First-principles data

We ran r²SCAN-D4//ωB97X-D3(BJ) on the gas-phase dissociative electron attachment e⁻ + AlF3(PMe3) → AlF2(PMe3) + F⁻ (remark: not checked against measurements) and found that its thermochemical threshold energy at 0 K is 3.65 eV.
When the gas-phase dissociative ionization e⁻ + ZnEt(SiMe3) → Zn(SiMe3)⁺ + C2H5 + 2 e⁻ is calculated with B2GP-PLYP-D3(BJ)//ωB97X-D3(BJ) (remark: not checked against measurements), the thermochemical threshold energy at 0 K is 8.49 eV.